First-principles data

We ran LDA on TiIr2Ge (space group Fm-3m) and found that its average DOS within approximately ±0.2 eV of the Fermi level is 1.679 states/eV per atom and its average band velocity magnitude at EF is 2.083 10⁵ m/s.
We ran r2SCAN on Ca3Mn2N4 (space group C2/m) ((010)-layered antiferromagnetic order) and found that its average DOS within approximately ±0.4 eV of the Fermi level is 0.407 states/eV per atom and its largest on-site spin moment is 2.409 μ_B.
When δ-AuSn (space group P63/mmc) (+1.5% uniaxial strain along [0001], other dimensions held) is calculated with HSE06, the theoretical bandgap energy is 0.0 eV. Experimentally, unstrained AuSn (B8_1, P63/mmc) has a band gap of 0 eV (a metal, no gap).
We ran HSE06+BSE on BiNbO4 (space group I41/a) (with the lattice vectors of BiVO4) and found that its lowest direct exciton binding energy is 0.381 eV, its optical gap (lowest bright exciton) is 3.769 eV and its n(589 nm) with excitonic effects is 2.541.
We ran r2SCAN on Sc3Ti3P2As3Sb (space group Cm) (remark: doubtful: it includes the strain energy of another functional's geometry) and found that its ΔEf is -1.2 eV per atom.
When ordered BeAl0.5Ga0.5SiAs3 (space group P1) is calculated with MACE-MPA-0 (machine-learned potential), the K0 is 74 GPa.
We ran PBEsol on YTaBi2O8 (space group Immm) and found that its volume per atom is 14 Å³ per atom.
We ran HSE06 on ordered PuSe0.25S0.75 (space group Pm-3m) ((001)-plane biaxial strain: +2.4%) and found that its net magnetic moment μ is 2.9 μ_B/atom.
When Al2CuInO5 (space group P3m1) (with the lattice vectors of Sc2CuInO5) is calculated with TASK, the average DOS within approximately ±0.2 eV of the Fermi level is 0.326 states/eV per atom and the largest on-site spin moment is 0.097 μ_B.
We ran r2SCAN on KAg2PSe4 (space group I222) and found that its volume per atom is 26 Å³ per atom.
We ran PBEsol on Pb5MgSe3Te3 (space group P3m1) ((11-20)-plane biaxial strain: -3%) and found that its volume per atom is 28 Å³ per atom.
We ran EAM (force field) on NiAl3 (space group Pmmm) ((001)-plane biaxial strain: +0.8%) and found that its lowest optical-branch frequency at the BZ center (negative for an imaginary mode) is 148.8 cm^-1.
When Ga4AlN2As3 (space group Imm2) is calculated with PET-MAD-S 1.6 (machine-learned potential), the K0 is 102 GPa.
When Rb2KCrI6 (space group P-3m1) is calculated with r2SCAN, the volume per atom is 49 Å³ per atom.
When VNi2Si2 (space group I4/mmm) is calculated with TM, the ΔEf is -0.5 eV per atom.
When TlCrF6 (space group R-3) (under biaxial strain of +1.5% in the (0001) plane, other dimensions fixed) is calculated with LDA, the largest on-site spin moment is 2.342 μ_B, the MAE per atom (> 0 for easy axis) is -0.006 meV/atom, the magnetocrystalline anisotropy energy density (positive for an easy axis) is -0.070 MJ/m³, the element-resolved orbital moment for the most magnetic element is -0.046 μ_B, the strain-induced change in total energy is 1.294 meV/atom and the average in-plane stress (tensile positive) is 1.024 GPa.